Computed values

rev-vdW-DF2 predicts that Ir(CH2CHCH2) adsorbed on Si-terminated IrSi(011) (axes b < a < c) precovered with 2.5 Cl per nm² (1.57 nm² cell) has a shortest Ir–Si bond length between adsorbate and surface of 2.27 Å, a shortest adsorbate-surface Ir-Ir bond length of 2.75 Å, a longest iridium-carbon bond length in the adsorbate of 2.20 Å, a r(C–H) within the adsorbate of 1.09 Å and an adsorbate C–C bond length of 1.43 Å. LAK on r2SCAN geometries gives an O atom (bonded to 2 Ga and 1 Zn; 3.56 Å from the defect) at interstitial H (charge -1; as H on metal; nearest metals Zn at 1.7 Å, Zn at 1.9 Å, Zn at 2.0 Å, Zn at 3.1 Å and Zn at 3.4 Å) in amorphous 1:3:6 indium-gallium-zinc oxide (remark: such values missed their lab check; a learned potential made the glass; usually not the lowest form at this charge; includes a lasting rearrangement of the glass) a C_Q(¹⁷O) of 4.65 MHz.